First-principles data

Task: estimate the transition-state theory on rev-vdW-DF2//r2SCAN+rVV10 result for (cyclopentadienyl)tris(dimethylamido)hafnium adsorbed on OH-terminated 4H-SiC(0001) (one OH per surface Si atom) (0.98 nm² surface unit cell, gas-phase pressure of 10 Pa) (remark: not checked against measurements; on the hexagonally stacked one of this polytype's two terraces).
Answer: log10 θ_mol,eq (fractional, non-reactive) at 250 °C -10.0

Q: What does transition-state theory on optB88-vdW//r2SCAN+rVV10 give for the reaction O-H* + HfCl4 → O-HfCl3* + HCl at a full inhibitor layer of imidazole (bound by imidazole + OH* → C3H3N2* + H2O; 3.3 per nm²) on non-crystalline HfO2 with 6.7 surface OH groups per square nanometer (1.19 nm² surface unit cell, gas-phase pressure of 10 Pa) (remark: not checked against measurements; an unconfirmed saddle; one patch of a glass that a learned potential made; the separated products may be too high; with estimated vibrations)?
A: The log10 of the net rate per site in s⁻¹ at 150 °C, for this reaction in the absence of competing ones is -2.1, the log10 of the net rate per site in s⁻¹ at 250 °C, for this reaction in the absence of competing ones is 0.8 and the log10 of the net rate per site in s⁻¹ at 350 °C, for this reaction in the absence of competing ones is 2.7.

Task: estimate the HSE06-D3(BJ)//r2SCAN+rVV10 result for the reaction MoCl5 → MoCl4* + Cl* at a full inhibitor layer of butanethiol (bound by BuSH + OH* → C4H9S* + H2O; 5.8 per nm²) on (0001) facet of hexagonal La2O3 bearing 10.0 hydroxyl (OH) groups per square nanometer (1.20 nm² supercell) (remark: not checked against measurements; a structure isn't fully relaxed; a surface atom is drawn up, over an unknown barrier; from a constrained structure, not a true saddle; the slab has a lower form; the surface has many forms, and lower ones may exist).
Answer: transition-state level, with the zero of energy at the separated reactants 3.11 eV and ΔE‡ shift of the TS level by the inhibitor (inhibited − uninhibited, best site on each) 7.73 eV

Q: What does transition-state theory on optB88-vdW//r2SCAN+rVV10 give for the reaction Mo(PhEt)2 → Mo(PhEt)* + PhEt (Mo(PhEt)2 = bis(ethylbenzene)molybdenum) on non-crystalline InGaZnO4 with 6.9 surface OH groups per square nanometer (1.16 nm² surface unit cell, gas-phase pressure of 10 Pa) (remark: r2SCAN+rVV10 missed its lab check on sticking probabilities; a lower path may exist; an electron probably moves on adsorption; crowded by its periodic images; one patch of a glass that a learned potential made; the slab has a lower form)?
A: The log10 of the net rate per site in s⁻¹ at 150 °C, for this reaction in the absence of competing ones is -3.8, the log10 of the net rate per site in s⁻¹ at 250 °C, for this reaction in the absence of competing ones is -0.8, the log10 of the net rate per site in s⁻¹ at 350 °C, for this reaction in the absence of competing ones is -0.5 and the log10 of the net rate per site in s⁻¹ at 450 °C, for this reaction in the absence of competing ones is -0.5.

Q: What does r2SCAN+rVV10 give for the reaction [C6H6N]* + HfI4 → I* + [C6H6N]HfI3* at a full inhibitor layer of aniline (bound by aniline → C6H6N* + ½ H2; 2.7 per nm²) on clean (110) facet of W (1.48 nm² supercell)?
A: The length of the reacting Hf–N bond in the transition-state structure is 3.52 Å, the length of the reacting Hf–I bond in the transition-state structure is 2.98 Å, the length of the reacting I–W bond in the transition-state structure is 3.74 Å and the length of the reacting N–W bond in the transition-state structure is 2.84 Å.

Q: What does transition-state theory on r2SCAN+rVV10 give for RuO4 adsorbed on a full inhibitor layer of (dimethylamino)dimethyl(octyl)silane (bound by SiMe2(nOct)(NMe2) + H* → SiC10H23* + C2H7N; 2.8 per nm²), less one molecule per cell, on non-crystalline SiO2 with 4.1 surface OH groups per square nanometer (1.45 nm² supercell) (remark: not checked against measurements; a better pose may have been missed; one patch of a glass that a learned potential made; the reference layer relaxed to a lower form; the slab has a lower form; with estimated vibrations)?
A: The Arrhenius E_des for intact molecular desorption at 250 °C is 0.34 eV, the log10 of the pre-exponential factor for molecular desorption in s⁻¹ at 250 °C is 15.4, the decadic logarithm of the molecular desorption rate constant in s⁻¹ at 150 °C is 11.4, the decadic logarithm of the molecular desorption rate constant in s⁻¹ at 250 °C is 12.2 and the decadic logarithm of the molecular desorption rate constant in s⁻¹ at 350 °C is 12.7.

Task: estimate the transition-state theory on rev-vdW-DF2//r2SCAN+rVV10 result for the reaction [C5HF6O2]* + Ru(tmm)(CO)3 → [C5HF6O2]Ru(tmm)(CO)2* + CO (Ru(tmm)(CO)3 = tricarbonyl(trimethylenemethane)ruthenium) at a full inhibitor layer of hexafluoroacetylacetone (enol) (bound by Hhfac → C5HO2F6* + ½ H2; 2.5 per nm²) on clean (0001) facet of Ru (1.57 nm² surface unit cell, gas-phase pressure of 10 Pa) (remark: not checked against measurements; from a constrained structure, not a true saddle; with estimated vibrations).
Answer: log10(k/s⁻¹) from the adsorbed state at 250 °C -14.8

Task: estimate the r2SCAN+rVV10 result for the reaction Hf(OtBu)4 → Hf(OtBu)3* + OtBu* (opening one of the surface's Si-N bonds; Hf(OtBu)4 = tetrakis(tert-butoxo)hafnium) on non-crystalline Si3N4 with areal densities of 4.3 F and 4.3 NH per square nanometre (1.16 nm² supercell) (remark: this method missed its lab check on barriers; a higher saddle may lie on the way; crowded by its periodic images; its edge-sharing tetrahedra may be unusually reactive; one patch of a glass that a learned potential made; the slab has a lower form).
Answer: energy barrier with respect to the adsorbed state 0.61 eV and transition-state level, with the zero of energy at the separated reactants -0.64 eV

Q: What does transition-state theory on rev-vdW-DF2//r2SCAN+rVV10 give for bis(ethylcyclopentadienyl)ruthenium adsorbed on a full inhibitor layer of acetic acid (bound by AcOH + OH* → C2H3O2* + H2O; 3.8 per nm²) on disordered RuO2 adlayer on Ru(0001) with surface OH coverage of 3.8 per nm² (model of native RuOx on Ru) (1.57 nm² surface unit cell, gas-phase pressure of 10 Pa) (remark: not checked against measurements; its electronic state is in doubt; one patch of a glass that a learned potential made; with estimated vibrations)?
A: The log10 θ_mol,eq (fractional, non-reactive) at 250 °C is -6.3.

Task: estimate the transition-state theory on rev-vdW-DF2//r2SCAN+rVV10 result for the reaction O-H* + HfCp(NMe2)3 → O-Hf(C5H5)(NMe2)2* + HNMe2 (HfCp(NMe2)3 = (cyclopentadienyl)tris(dimethylamido)hafnium) on rutile SnO2(110), hydroxylated (terminal OH: 4.7 nm⁻², bridging OH: 4.7 nm⁻²) (1.29 nm² surface unit cell, gas-phase pressure of 10 Pa) (remark: this method missed its lab check on sticking probabilities; an upper limit; no saddle was found; sensitive to the slab's thickness).
Answer: log10 of the reactive uptake coefficient at 250 °C 0.0

Q: What does transition-state theory on optB88-vdW//r2SCAN+rVV10 give for the reaction [C5H8O2]H* + RuO4 → [C5H8O2]ORuO2(OH)* at a full inhibitor layer of pivalic acid (bound by tBuCOOH → C5H9O2* + ½ H2; 3.9 per nm²) on TiN (100), bare (1.78 nm² surface unit cell, gas-phase pressure of 10 Pa) (remark: not checked against measurements; an unconfirmed saddle; each molecule is taken to wait as the bound ion; its electronic state is in doubt; the adsorbed precursor is ionized, so this holds only at about one per cell; the reference layer relaxed to a lower form; with estimated vibrations)?
A: The log10(k/s⁻¹) from the adsorbed state at 250 °C is -3.7.

Q: What does optB88-vdW//r2SCAN+rVV10 give for bis(2,4-dimethylpentadienyl)ruthenium adsorbed on clean (111) facet of Cu (1.48 nm² supercell) (remark: not checked against measurements)?
A: The adsorption energy for molecular (undissociated) adsorption, negative if favorable is -1.01 eV.